First-principles data

BiCa2I [R-3m, #166] by r2SCAN with spin-orbit coupling -> VB-edge spin splitting Δ_v from r2SCAN 0.000 meV, r2SCAN Rashba coefficient α_R at the valence band maximum 0.00 eV Å, conduction-band-edge spin splitting calculated with r²SCAN 0.000 meV, Rashba parameter at the conduction band minimum (r2SCAN) 0.00 eV Å, valley splitting at the valence band maximum (r2SCAN) 0.000 meV